Crystal & System & Theory & Remark & Peak electron-impact total ionization cross section (TICS) [Å²] \\
\hline
gaseous SiF4(thf) & name: tetrafluoro(tetrahydrofuran)silicon & binary-encounter-Bethe (BEB) theory on Hartree-Fock orbitals with an ωB97M-V threshold & this method missed its lab check & 16.0 \\
gaseous SbCl3(NH3) & name: amminetrichloroantimony & binary-encounter-Bethe (BEB) theory on Hartree-Fock orbitals with an ωB97M-V threshold & this method missed its lab check & 16.4 \\
gaseous GaH2(OSiMe3) & name: dihydrido(trimethylsiloxo)gallium & binary-encounter-Bethe (BEB) theory on Hartree-Fock orbitals with an ωB97M-V threshold & this method missed its lab check & 16.9 \\
gaseous MgH(tBu) & name: (tert-butyl)hydridomagnesium & binary-encounter-Bethe (BEB) theory on Hartree-Fock orbitals with an ωB97M-V threshold & this method missed its lab check & 14.7 \\
gaseous CFCl3 & name: trichlorofluoromethane & binary-encounter-Bethe (BEB) theory on G0W0 levels//ωB97X-D3(BJ) & this method missed its lab check & 12.3 \\
gaseous PbMe4 & name: tetramethyllead & binary-encounter-Bethe (BEB) theory on Hartree-Fock orbitals with an ωB97M-V threshold & this method missed its lab check; too low, as an outer core shell is left out & 17.1 \\
gaseous SH(OEt) & name: ethoxohydridosulfur & binary-encounter-Bethe (BEB) theory on G0W0 levels//ωB97X-D3(BJ) & this method missed its lab check & 11.5 \\
gaseous SiF2BrI & name: bromodifluoroiodosilane & binary-encounter-Bethe (BEB) theory on G0W0 levels//ωB97X-D3(BJ) & this method missed its lab check & 13.2 \\